Calculated properties

Compound; System; Functional; Remark; Result
CCO* → C2* + O* on Ru(10-15); -; r2SCAN+rVV10//rev-vdW-DF2; not checked against measurements; ΔE of reaction with adsorbates at infinite separation -1.05 eV
Ir(cyclo[CCHCHCHCH])(C2H4)2* on the Ir(211) surface; -; RPBE//rev-vdW-DF2; the same calculation in rev-vdW-DF2 missed its lab check; formation energy relative to Ir(s), CH4(g) and H2(g) 9.31 eV
a-InGaZnO (In:Ga:Zn = 4:2:3); "In atom (with a share of the trapped electrons; neighbours O at 2.10, 2.11 and 2.16 Å; nearest metal Zn at 2.65 Å; 2.86 Å from the defect) at interstitial H (charge -1; as a hydroxyl; nearest metals In at 2.6 Å, In at 2.8 Å, Zn at 2.8 Å, In at 2.9 Å and Zn at 3.0 Å)"; LAK on r2SCAN geometries; "such values missed their lab check, which had only other elements; a learned potential made the glass; it may ionize in a larger cell; metals trap two of the electrons, and in HSE06 such forms are almost never as stable as charge +1"; "¹¹⁵In NMR quadrupolar coupling parameter C_Q -266 MHz; asymmetry η_Q of the quadrupole coupling tensor 0.52"
InGaZnO4 (amorphous, quench rate = 270 K/ps); "O atom (of a hydroxyl; neighbours Ga at 1.87 Å (which has 4 O), In at 2.14 Å (6 O); H at 1.022 Å; 1.02 Å from the defect) at interstitial H (charge +1; as a hydroxyl; nearest metals Ga at 2.3 Å, Zn at 2.5 Å, Zn at 2.7 Å, In at 2.8 Å and In at 3.5 Å), broadening width 1 eV, energies corrected to reproduce the experimental peak in ZnO"; r2SCAN with a full core hole; "not checked against measurements; a learned potential made the glass; includes a lasting rearrangement of the glass"; "O K-edge XAS peak cross-section (1st of 4 peaks) 0.87 Mb; absolute height of the 2nd of 4 peaks in the oxygen K-edge absorption spectrum 1.25 Mb; O K-edge XANES peak cross-section (peak 3 of 4) 0.50 Mb; oxygen K-edge X-ray absorption cross section at peak 4 of 4 0.36 Mb"
gadolinium-doped wurtzite Ga0.75Sc0.25N (2.08% of cation sites); stress-free, Ga35Sc12GdN48 SQS supercell, one configuration, monodomain; r2SCAN+rVV10; -; "frozen-ion piezoelectric constant e33 -0.88 C/m²; internal-strain term of e33 2.46 C/m²; clamped-ion elastic modulus C33 375 GPa"
aqueous cleavage of the Si-O bond of Si(CH2SiH3)(OH)2-OSiH3 (a cluster model of a low-k film or a silane's monolayer) by HF; associative attack at 1 molar etchant, with 3 more water molecules included explicitly; ωB97M-V/SMD//B3LYP-D4; this method missed its lab check; "reactant complex (RC) electronic energy relative to infinitely separated reactants -36.0 kJ/mol; ΔE_el(separated reactants → TS1, Si–F formation + 2 H transfers) -1.4 kJ/mol; electronic energy of the first intermediate (adduct) relative to the separated reactants -15.5 kJ/mol; electronic energy of TS2 (H transfer) relative to the separated reactants -13.5 kJ/mol; electronic energy of the second intermediate (adduct) relative to the isolated reactants -23.7 kJ/mol; E_elec(TS3, Si–O cleavage) − ΣE_elec(isolated reactants) -17.7 kJ/mol"
perovskite phase of CaTiO3; (111) film at 0% biaxial strain, space group Pnma, pseudocubic axes a ≤ b ≤ c; r2SCAN+rVV10; "not checked against measurements; its symmetry isn't settled"; "unit-cell edge length a 3.796 Å; b 3.822 Å; lattice parameter c 3.822 Å; V/Z 55.44 Å3; average cation–anion–cation bond angle between linked octahedra 154.5 deg; greatest deviation of any interaxial angle from 90° 0.4 deg"
gas-phase dissociation In(O)Me → InO + CH3; -; ωB97M-V//ωB97X-D3(BJ); not checked against measurements; bond strength (BDE, 0 K) 2.15 eV